A freestanding sheet of NbWReS<sub>6</sub> (uniaxial strain ε<sub>yy</sub> = +1%, y in-plane and ⊥ shortest lattice vector) was studied in LDA, where its calculated E<sub>g</sub> (direct) equals 1.341 eV.
ordered W<sub>0.5</sub>Mo<sub>0.5</sub>Se<sub>2</sub> [P-3m1, No. 164] (+0.5% equibiaxial strain in (0001)) was studied in PBE+D3(BJ), where its cell parameter a equals 3.293 angstrom, its lattice parameter c equals 25.43 angstrom, its D<sub>calc</sub> equals 8.284 g/cm^3, its avg. NN distance r<sub>NN</sub> equals 2.533 angstrom, its shortest center-to-vertex distance in the W coordination polyhedron equals 2.537 angstrom and its first-shell W bond distance (max.) equals 2.537 angstrom.
Fe<sub>2</sub>CoPd [Pmmm, No. 47] was studied in PET-OMat-S (machine-learned potential), where its softest optical mode frequency at q = 0 (negative if unstable) equals 134.5 cm⁻¹.
Co<sub>7</sub>Ni [Pmm2, No. 25] was studied in WC, where its net magnetic moment μ equals 1.48 μ_B/atom.
2H-GaP (-1.6% axial strain in the [0001] direction) was studied in GFN1-xTB (tight binding), where its E<sub>strain</sub> equals 2.472 meV/atom and its uniaxial stress σ (positive in tension) equals -2.198 GPa.
AlBP2 [Amm2] was studied in PBE+D3(BJ), where its formation energy equals 0.21 eV atom⁻¹.
Within revPBE, TiO<sub>2</sub> [P4<sub>2</sub>nm, No. 102] (remark: doubtful) is found to have an electron effective mass of 1.12 mₑ. When TiO2 (anatase, I41/amd) is measured, the electron mass is 1 m_e (single crystal).
Within MACE-MPA-0 (machine-learned potential), ordered Si<sub>0.5</sub>Sn<sub>0.5</sub> [P6<sub>3</sub>/mmc, No. 194] is found to have an average volume per atom of 23.1 Å^3/atom.
Within PET-OMAD-S (machine-learned potential), TaTi<sub>3</sub>Si<sub>4</sub> [Pmmm, No. 47] (+0.8% axial strain in the [100] direction) is found to have an E<sub>strain</sub> of 0.273 meV/atom and a uniaxial stress σ (positive in tension) of 0.785 GPa.
Within PET-OMat-S+D3(BJ) (machine-learned potential), Mo2Se3Te [P-3m1] (P-3m1 order with 24% unlike pairs) is found to have a bulk elastic modulus of 52 GPa.
PdBrCl [Cc, No. 9] (+2% axial strain in the [100] direction) was studied in rev-vdW-DF2, where its reciprocal of the direction-averaged inverse hole effective mass equals 1.888 mₑ, its E<sub>strain</sub> equals 0.532 meV/atom and its uniaxial stress σ (positive in tension) equals 0.445 GPa.
Within LDA, TiPdSi2 [P4/mmm] is found to have an average volume per atom of 13.6 Å^3/atom.